Calculated properties

## RuPSe (#14)
DFT (r2SCAN) results
ρ: 7.12 g cm⁻³
signed distance to the hull of all other phases (positive above): 156 meV atom⁻¹
E_coh: 4.61 eV per atom
experimental value: density = 7.14 g/cm³ (arsenopyrite type, 298 K, X-ray density)